Computed values

Compound	Symmetry	Theory	Remark	Result
SrBaZnN2	I4mm, #107	DFT-r2SCAN	-	hole mass (harmonic mean over directions) 0.738 m_e
Sr2WCO6	P-1, #2	HISS	doubtful	hole mass (harmonic mean over directions) 0.349 m_e
ZrSn2Se6	P-3m1	rVV10	doubtful: the gap is so narrow that the bands may be inverted	hole mass (harmonic mean over directions) 0.478 m_e
PbAg2Se2	P-3m1, #164	DFT-r2SCAN	doubtful	hole mass (harmonic mean over directions) 0.771 m_e
AsOBr	P4/nmm	OFR2	-	hole mass (harmonic mean over directions) 0.692 m_e
Be2Si2PSb3	C2, #5	r2SCAN-L	-	hole mass (harmonic mean over directions) 0.232 m_e
HgTlAlSeTe3	P1	r2SCAN+D3(BJ)-ATM	-	hole mass (harmonic mean over directions) 0.244 m_e
Mg3CdZn2Se6	P1, #1	r2SCAN+rVV10	-	hole mass (harmonic mean over directions) 0.405 m_e; energy of mixing from Mg2ZnSe3 and Cd2ZnSe3 in the Cc structure 0.287 meV/atom
I8BrCl3	P1, #1	HSE06+D3(BJ)	doubtful	hole mass (harmonic mean over directions) 1.054 m_e
SrPtO3	P63mc	DFT-r2SCAN	-	hole mass (harmonic mean over directions) 2.080 m_e
CsCuCdSe2	Cmme, #67	DFT (LDA)	doubtful	hole mass (harmonic mean over directions) 1.042 m_e
YLi5F8	I-4m2, #119	DFT-PBEsol	doubtful	hole mass (harmonic mean over directions) 3.760 m_e
Al3NP2	P3m1, #156	SCAN+rVV10	-	hole mass (harmonic mean over directions) 0.394 m_e
TlNaS	P4/nmm, #129	vdW-DF3-opt2	doubtful	hole mass (harmonic mean over directions) 0.670 m_e
CsSnCl3	Pnma, #62	DFT-HSE06	-	hole mass (harmonic mean over directions) 3.201 m_e; highest zone-centre vibration of the computed cell 279.8 cm⁻¹
Na2BaSiTe4	I-42m	mBEEF	-	hole mass (harmonic mean over directions) 0.817 m_e